Computed values

## SiO2 (amorphous, OH surface density 4.1/nm²), etch step (*O)2Si(OH)2 + H2O(g) + H2O(g) → (*O)Si(OH)3 + *OH + H2O(g) (H2O breaking the Si-O back bond, with a second H2O as the proton's relay; once the site has reacted with 1 H2O), reaction site: Si, initial bonds to O: 1.61, 1.63, 1.63 and 1.63 Å, bond broken: 1.63 Å, cell area: 1.45 nm²
rev-vdW-DF2//r2SCAN+rVV10 results
remark: not checked against measurements; one patch of a glass that a learned potential made; one site of one small amorphous model; the surface is metastable, as it has a lower form
co-adsorption energy of both molecules before reaction (negative if bound): -1.38 eV
reaction energy (from the separated reactants to the separated products): -0.29 eV
reaction energy (from the separated reactants to the separated products, at the best site found): -0.39 eV
reaction energy (from the separated reactants to the adsorbed products, before desorption): -0.80 eV
desorption energy of the gaseous product: 0.51 eV